Computed values

We ran HSE06 on r2SCAN geometries on a Zn atom (bonded to 4 O; 3.51 Å from the defect) at an O vacancy holding one H (charge +1; as H on metal; the missing O was bonded to 1 Ga and 3 Zn; nearest metals Zn at 1.8 Å, Zn at 1.9 Å, Zn at 2.8 Å, Ga at 3.0 Å and Zn at 3.2 Å) in amorphous Ga-Zn-O with Ga:Zn = 1:2 (remark: such values missed their lab check; a learned potential made the glass; includes a lasting rearrangement of the glass) and found that its quadrupole coupling C_Q of ⁶⁷Zn is -41.6 MHz. We ran HSE06 on r2SCAN geometries on an O atom (bonded to 3 Ga; 2.80 Å from the defect) at an O vacancy holding two H (charge 0; as two H on metals; the missing O was bonded to 1 In and 2 Ga; nearest metals Ga at 1.8 Å, In at 2.2 Å, Ga at 2.4 Å, Ga at 3.4 Å and Ga at 3.8 Å) in amorphous 2:3:1 indium-gallium-zinc oxide (remark: such values missed their lab check; a learned potential made the glass) and found that its quadrupole coupling C_Q of ¹⁷O is 5.75 MHz. When the gas-phase dissociative electron attachment e⁻ + ZrH(NHMe)3 → Zr(NHMe)3⁻ + H is calculated with CCSD(T)//ωB97X-D3(BJ) (remark: not checked against measurements), the thermochemical threshold energy at 0 K is 2.88 eV. We ran r2SCAN on HSE06 geometries on the (C_N + S_N) complex in c-BN (charge +1, spin 1/2, about Cs symmetry, nucleus: B with 3 N at 1.56 to 1.59 Å and 1 C at 1.57 Å, 1.57 Å from the atom with the most spin, mean of 2 alike) (remark: in a test radical the isotropic part was over 25% off the all-electron value) and found that its isotropic ¹¹B hyperfine coupling a is -13.7 MHz and its axial ¹¹B hyperfine coupling b (A∥ = a + 2b) is 1.13 MHz. We ran r2SCAN+rVV10 on an M-phase (P21/c) HfO2 (001) film with 6 layers of metal ions and vacuum on both sides (2×1 cell, bare, doped with 2 Lu for Hf and 1 O vacancy per 53 Å² cell, dopants in the second cation layer) (remark: not checked against measurements; includes a move of the O vacancy to the surface; the k-mesh can miss a band edge; 4f levels left out) and found that its ionisation energy (face near the dopants) is 6.34 eV, its ionisation energy (far face) is 7.41 eV, its electron affinity (face near the dopants) is 2.77 eV, its electron affinity (far face) is 3.83 eV and its theoretical band gap (counting any surface states) is 3.6 eV. When a surface O atom (bonded to N of the adsorbate; 2.6 Å above the adsorbate-free surface's top heavy atom) beside reacted NF3 (split into NO (with O from the slab, with no bond to the surface) and 3 × F (on Cu)) on clean Cu2O(111) surface (coverage 0.81 per nm²) is calculated with HSE06 ΔSCF on r2SCAN+rVV10 geometries (remark: its lab check passed, but had no case like this; another termination may be more stable; the surface is metastable, as it has a lower form; includes a rearrangement of the slab; other products may be lower; less sure, as electrons probably drifted into a level that the hole pulls down; functionals disagree widely), the core-level O 1s binding energy (from the vacuum level of the adsorbate-free surface, calibrated to one measured line) is 540.91 eV and the core-level O 1s binding-energy shift (relative to the substrate's own line) is 5.24 eV. When Pd_3 on O-terminated TiN(111), O filling every site of the next N layer (lowest form found, unreacted with the surface) is calculated with RPBE (remark: the same calculation in r2SCAN+rVV10 missed its lab check; an idealized termination), the binding energy per atom against isolated adatoms (positive if bound) is 0.41 eV, the energy to detach one atom as an isolated adatom is 0.97 eV and the binding energy per atom against free atoms (positive if bound) is 1.26 eV. When an O atom (bonded to 3 Ga; 3.97 Å from the defect) at an O vacancy holding two H (charge +2; as one H on metal and a hydroxyl; the missing O was bonded to 3 Ga; nearest metals Ga at 1.8 Å, Ga at 1.8 Å, Ga at 2.3 Å, Ga at 2.9 Å and Ga at 3.3 Å) in Ga2O3 with an amorphous structure is calculated with HSE06 on r2SCAN geometries (remark: such values missed their lab check; a learned potential made the glass), the quadrupole coupling C_Q of ¹⁷O is 6.29 MHz.